Calculated properties

Compound	Symmetry	Method	Calculated Eg (direct) [eV]
Co2Al2Cr7S16	R3m	DFT (r2SCAN)	0.69